Relaxed structures from a DFT study of the reaction AlCl3* → AlCl2* + Cl* on Al/Co-terminated CoAl(110) precovered with 6.6 Cl per nm²

They can include metastable forms and reference structures, such as a clean host or a free molecule. Learned potentials proposed many of the starting structures, and made any amorphous part.

A slab (Al32Cl6Co32), relaxed in rev-vdW-DF2 with the first 32 atoms held:
70
Lattice="9.8332 0 0 -3.2777 9.2708 0 0 0 22.5" pbc="T T F"
Al 0 0 6
Co 2.458 0 6
Al 4.917 0 6
Co 7.375 0 6
Co -0.819 2.318 6
Al 1.639 2.318 6
Co 4.097 2.318 6
Al 6.555 2.318 6
Al -1.639 4.635 6
Co 0.819 4.635 6
Al 3.278 4.635 6
Co 5.736 4.635 6
Co -2.458 6.953 6
Al 0 6.953 6
Co 2.458 6.953 6
Al 4.917 6.953 6
Co 0.819 1.159 8.007
Al 3.278 1.159 8.007
Co 5.736 1.159 8.007
Al 8.194 1.159 8.007
Al 0 3.477 8.007
Co 2.458 3.477 8.007
Al 4.917 3.477 8.007
Co 7.375 3.477 8.007
Co -0.819 5.794 8.007
Al 1.639 5.794 8.007
Co 4.097 5.794 8.007
Al 6.555 5.794 8.007
Al -1.639 8.112 8.007
Co 0.819 8.112 8.007
Al 3.278 8.112 8.007
Co 5.736 8.112 8.007
Al 0.005 0.01 10.042
Co 7.383 0.003 10.02
Al 1.638 2.317 10.008
Co 4.103 2.311 10.02
Al 6.555 2.318 9.996
Co 9.004 2.317 10.01
Co 0.817 4.644 10.011
Al 3.27 4.627 10.042
Co 5.727 4.633 10.021
Al 8.186 4.641 10.003
Co 2.458 6.944 10.02
Co -2.459 6.962 10.02
Al 0 6.953 9.996
Al 4.915 6.954 9.958
Co -0.811 9.268 10.02
Al 1.649 9.264 10.002
Co 5.699 1.218 11.907
Co 7.395 3.429 11.913
Co -0.768 5.79 11.914
Co 4.145 5.878 11.901
Co 5.671 8.037 11.9
Co 0.751 8.125 11.906
Co 0.828 1.252 11.994
Co 2.372 3.437 11.992
Al 3.332 1.12 12.097
Al 8.244 1.115 12.148
Al -0.064 3.52 12.058
Al 4.847 3.527 12.125
Al 6.606 5.76 12.093
Al -1.71 8.159 12.123
Al 3.212 8.158 12.09
Al 1.696 5.761 12.15
Cl 4.912 6.953 13.81
Cl 6.694 0.73 13.944
Cl 1.992 2.068 13.873
Cl 6.386 3.913 13.94
Cl -1.567 6.578 13.939
Cl 1.537 7.353 13.947
